DFT results

At the MACE-MPA-0+D3(BJ) (machine-learned potential) level, CH<sub>3</sub>F<sub>2</sub>NOS (space group P-1) ((100) plane strained biaxially by +1%) (remark: doubtful: it relaxed to a cell whose proportions differ from the given one's by over 8%) shows a strain energy per atom of 0.180 meV per atom and a direction-averaged in-plane stress σ<sub>ip</sub> (positive for tension) of 0.234 GPa.
At the PBEsol level, CrCo intermetallic (space group Pnma) shows a calculated band-gap energy of 0.0 eV.
According to PET-OMAD-S (machine-learned potential), Hg<sub>2</sub>Mg<sub>2</sub>SSe<sub>3</sub> (space group R3m) (-0.75% axial strain in the [1-100] direction) has a strain energy per atom of 0.181 meV per atom and a σ (uniaxial, tension positive) of -0.286 GPa.
According to PBEsol, TiNb<sub>2</sub> intermetallic (space group Cmcm) ((100) plane strained biaxially by -1%) has a density of electronic states g(E) within roughly 0.2 eV on either side of the Fermi level of 1.488 states/eV per atom, a strain energy per atom of 2.156 meV per atom and a direction-averaged in-plane stress σ<sub>ip</sub> (positive for tension) of -2.130 GPa.
At the PET-OMAD-S (machine-learned potential) level, Ru3Pt2Ag (space group Cm) (+1% biaxial strain in the (001) plane) shows a V/N of 15 Å³ per atom.
According to r2SCAN, Bi<sub>2</sub>Sr<sub>2</sub>O<sub>2</sub>Se<sub>3</sub> (space group C2/m) ((001) plane strained biaxially by +3%) has a strain energy per atom of 11.37 meV per atom and a direction-averaged in-plane stress σ<sub>ip</sub> (positive for tension) of 2.350 GPa.
At the LDA level, B2 PuSe shows a calculated band-gap energy of 0.0 eV.
At the MVS level, Ni<sub>9</sub>GeSb<sub>2</sub> (space group P4/mmm) (-3% [001] uniaxial strain, lateral dimensions fixed) shows a density of electronic states g(E) within roughly 0.4 eV on either side of the Fermi level of 0.621 states/eV per atom.
According to PBEsol+DMFT, NiIr<sub>2</sub>Se<sub>4</sub> (nickel iridium selenide) (space group C2/m) (-1.6% axial strain in the [001] direction) has a max. long-lived d moment (PM state) of 0.447 μ_B, a largest instantaneous d-shell moment m<sub>inst</sub> of 1.045 μ_B and a quasiparticle mass renormalisation of 1.681.
At the PET-OMat-S (machine-learned potential) level, FeMnPt4Ni4 (space group P4mm) (remark: not the ground state; without LO-TO splitting) shows a highest Γ-point phonon frequency of 272 1/cm.
According to HSE06, Au<sub>3</sub>Bi intermetallic (space group Pmmn) has a calculated band-gap energy of 0.0 eV.
According to r²SCANh, Sn<sub>5</sub>SSe<sub>3</sub>Te (space group I4mm) (remark: doubtful) has a calculated band-gap energy of 0.4 eV.
According to PET-OMAD-S (machine-learned potential), Mg<sub>3</sub>Au<sub>2</sub>Hg<sub>2</sub>Sb<sub>4</sub> (magnesium gold mercury antimonide) (space group P-3m1) has a ΔE<sub>f</sub> of -0.2 eV atom⁻¹.
At the PBEsol level, Nb<sub>3</sub>IrNi<sub>3</sub>Si<sub>5</sub> (niobium iridium nickel silicide) (space group R3m) shows a ΔE<sub>f</sub> of -0.4 eV atom⁻¹.
At the BEEF-vdW level, Au6InSn2 (space group C2/m) (+0.75% shear strain between [100] and [010]) shows a density of electronic states g(E) within roughly 0.2 eV on either side of the Fermi level of 0.349 states/eV per atom.
At the LDA level, CuSnSb (space group P3m1) (remark: doubtful: it includes the strain energy of another functional's geometry) shows a ΔE<sub>f</sub> of 0.1 eV atom⁻¹.
At the LDA level, MnFePtNi intermetallic (space group Pmmm) (under an applied pressure of 4.5 GPa) shows a net spin moment of 0.0 μB per atom.
According to r2SCAN, ordered Ge<sub>0.4</sub>Si<sub>0.6</sub> (space group Imma) ((010) plane strained biaxially by -1%) has an effective mass of electrons of 0.22 m_0.
According to HSE06+D3, Te<sub>2</sub>O<sub>2</sub>SeS (space group Pm) ((001) biaxial strain, ε<sub>∥</sub> = +2%, ε<sub>⊥</sub> = 0) has a nearest-neighbor distance averaged over all atoms of 2.120 angstrom, a min. S–1NN distance of 2.501 angstrom and a maximum distance from S to its first-shell neighbors of 2.501 angstrom.
At the PBEsol level, InF<sub>3</sub> (indium fluoride) (space group R-3c) shows a wavenumber of the lowest-lying optical phonon at the Brillouin zone centre (negative if imaginary) of 101.4 1/cm, an orientationally averaged electronic relative permittivity ε<sub>r</sub>,∞ of 2.321, a directionally averaged long-wavelength refractive index of 1.524 and a Δn (n<sub>e</sub> − n<sub>o</sub>) of 0.014. In experiments on it, the refractive index is 1.453 (at 589 nm).
At the PBEsol level, KTlZn<sub>2</sub>P<sub>2</sub> (potassium thallium zinc phosphide) (space group P-3m1) (with the lattice vectors of RbTlZn<sub>2</sub>P<sub>2</sub>) shows a bulk modulus K of 39 GPa.
According to r²SCAN+rVV10, C<sub>5</sub>H<sub>8</sub>Te<sub>3</sub> (space group C2/c) has a calculated lowest direct band-gap energy E<sub>dir</sub> of 1.079 eV.
According to r2SCAN, GaGdO<sub>3</sub> (gallium gadolinium oxide) (space group Cmcm) has a directionally averaged hole effective mass (harmonic mean) of 1.065 m_0 and a largest local spin magnetic moment μ<sub>spin</sub> of 6.758 μ_B.
At the r2SCAN level, Au<sub>2</sub>Li<sub>2</sub>SeS (space group C2/m) ((010) plane strained biaxially by -0.5%) shows a V/N of 23 Å³ per atom.
According to GAM, Ca2GaTe4 (space group P21/m) (on the lattice of Ba2GaTe4) has a density of electronic states g(E) within roughly 0.4 eV on either side of the Fermi level of 0.115 states/eV per atom.
According to rVV10, MgMnSi (magnesium manganese silicide) (space group P4/nmm) (+2.4% axial strain in the [001] direction) has a V/N of 16 Å³ per atom.
At the LDA level, Cu<sub>3</sub>Ni<sub>2</sub> intermetallic (space group P-3m1) shows a density of electronic states g(E) within roughly 0.2 eV on either side of the Fermi level of 1.163 states/eV per atom.
According to rev-vdW-DF2, ordered Hf<sub>0.75</sub>Ti<sub>0.25</sub>O<sub>2</sub> (space group Pmmm) (under an applied pressure of 3 GPa) has a calculated band-gap energy of 1.6 eV.
At the HSE06 level, Al<sub>2</sub>InVCa<sub>2</sub>S<sub>8</sub> (space group P-42m) shows a calculated band-gap energy of 2.6 eV.
At the HSE06 level, MgPt<sub>2</sub> intermetallic (space group Pnma) shows a density of electronic states g(E) within roughly 0.4 eV on either side of the Fermi level of 0.323 states/eV per atom, a Voigt–Reuss–Hill shear modulus of 72.80 GPa, an isotropic Young's modulus in the Voigt–Reuss–Hill (VRH) scheme of 191.6 GPa, a Poisson's ratio (Voigt–Reuss–Hill average) of 0.316, a longitudinal sound velocity v<sub>l</sub> (polycrystalline) of 4.250 km s⁻¹ and a transverse wave speed c<sub>T</sub> in a polycrystalline solid of 2.204 km s⁻¹.
At the r2SCAN level, ZnCdSn4O6 (space group Pm) (at 5 GPa) shows a directionally averaged hole effective mass (harmonic mean) of 0.972 m_0.
According to vdW-DF-cx, CsRb<sub>2</sub>Ag<sub>3</sub>As<sub>2</sub> (cesium rubidium silver arsenide) (space group R-3m) ((0001) plane strained biaxially by -4.5%) has a calculated band-gap energy of 1.2 eV.